Within PBEsol ΔSCF on r2SCAN+rVV10 geometries, a Si atom (in C6H15O3Si; bonded to 3 O, and to O of the surface) of reacted Si(OEt)4 (split into C6H15O3Si (on Hf and O) and C2H5O (on Hf)) on monoclinic HfO<sub>2</sub> with a fluorinated (001) face carrying bridging fluorine at an areal density of 7.6 nm⁻² (0.95 nm⁻² coverage) (remark: not checked against measurements; one of several forms of this termination; the surface is metastable, as it has a lower form; other products may be lower) is found to have a core-level Si 2p3/2 binding-energy shift (relative to Si bonded to 4 O in gaseous Si(OEt)4) of 0.82 eV. The removal of one surface atom as IrCl3(g) on initially bare Ir(100), after adsorbing 13.6 Cl per nm² (1.18 nm² cell) was studied in r2SCAN+rVV10 (remark: not checked against measurements; a rebuilt layer, which a real surface needn't reach; an upper bound), where its removal energy (at the easiest site found, with any ligands taken from the surface) equals 4.54 eV.